DFT results

Within r2SCAN, AgNiNb in P63/mmc is found to have a computed bandgap of 0.00 eV.

LiS (lithium disulfide) in P-1 was studied in GW (G₀W₀@HSE06), where its computed bandgap equals 3.82 eV.